Computed values

Within rev-vdW-DF2, silicon interstitial in the subsurface region of W(100) (1.2 Si atoms/nm², most stable site 2.15 to 4.3 Å deep) (remark: metastable, as a structure with a displaced host atom lies over 1 eV lower) is found to have a height h of Si above the top atoms of the bare surface of -4.54 Å, a Si–W nearest-neighbour distance of 2.17 Å and a net charge on silicon (Bader partitioning) of 0.02 e.